Computed values

| formula | symmetry | system | theory | remark | result |
|---|---|---|---|---|---|
| one V atom on a free-standing 1H-TaS2 sheet with an isolated Ta vacancy | - | where it lands, in a periodic sheet of 47 atoms | rev-vdW-DF2 | - | work function on the adatom side of the sheet 6.13 eV |
| an adlayer of (CH3)3CN on Si-terminated Mo3Si(110) | - | 2.03 nm² cell | rev-vdW-DF2 | - | eΦ at an adsorbate coverage of 0.5 per nm² 4.41 eV; mean Bader charge per adsorbate at 0.5 per nm² -1.17 e; eΦ at an adsorbate coverage of 1.0 per nm² 4.17 eV; mean Bader charge per adsorbate at 1.0 per nm² -1.18 e; eΦ at an adsorbate coverage of 1.5 per nm² 3.97 eV; mean Bader charge per adsorbate at 1.5 per nm² -1.18 e |
| H(ads) layer on the Mo/Si-terminated (110) facet of tetragonal MoSi2 | - | 1.25 nm² cell | rev-vdW-DF2 | the surface itself rearranges | eΦ at an adsorbate coverage of 16.8 per nm² 4.65 eV; mean Bader charge per adsorbate at 16.8 per nm² -0.39 e |
| an adlayer of SiH on Si-terminated tetragonal WSi2(112) | - | 1.24 nm² cell | rev-vdW-DF2 | the surface itself rearranges | eΦ at an adsorbate coverage of 12.1 per nm² 4.45 eV; mean Bader charge per adsorbate at 12.1 per nm² -0.01 e |
| initially bare RuO2(110) after substitution of 3.4 O per nm², each by 2 Cl | - | 1.18 nm² cell | r2SCAN+rVV10 | its electronic state is in doubt | Φ 6.53 eV; ΔWF vs. unmodified surface 0.85 eV |
| one Mo atom on free-standing graphene with a six-atom hole (one ring) | - | where it lands, in a periodic sheet of 66 atoms | r2SCAN+rVV10 | - | work function on the adatom side of the sheet 4.93 eV |
| cubic nickel monoaluminide | Pm-3m | freestanding 0.2-nm-thick (110)-oriented thin film, 1 atomic layer | PBEsol on rescaled r2SCAN geometries | this method missed its lab check on elements' work functions | work function Φ 4.83 eV |
| Cu (111), bare | - | inhibitor layer of benzoic acid (bound by PhCOOH → C7H5O2* + ½ H2), 1.48 nm² cell, 0.7 molecules per nm² | r2SCAN+rVV10 | - | Φ 4.50 eV |
| cubic rhodium | Fm-3m | freestanding 1.21-nm-thick (110)-oriented thin film, 9 atomic layers, with 9.8 Cl atoms/nm² adsorbed in an ordered layer on the top face | RPBE on rescaled r2SCAN geometries | this method missed its lab check on elements' work functions | average work function of the top and bottom surfaces 4.82 eV |
| initially bare TiN(100), after adsorbing 1.4 Cl per nm² | - | 0.71 nm² cell | rev-vdW-DF2//r2SCAN+rVV10 | - | Φ 4.50 eV; ΔWF vs. unmodified surface 1.31 eV |
| cubic cobalt disilicide | Fm-3m | freestanding 1.24-nm-thick (100)-oriented thin film, 9 atomic layers, both faces Si-terminated, with 7.1 F atoms/nm² adsorbed in an ordered layer on the top face | RPBE on rescaled r2SCAN geometries | this method missed its lab check on elements' work functions | average work function of the top and bottom surfaces 5.27 eV |
| an adlayer of CN on Al-terminated Al3Ta(110) | - | 1.4 nm² cell | rev-vdW-DF2 | the surface itself rearranges; at best metastable in rev-vdW-DF2; may be far too high, as forms that rebuild the surface were set aside | eΦ at an adsorbate coverage of 9.3 per nm² 5.54 eV |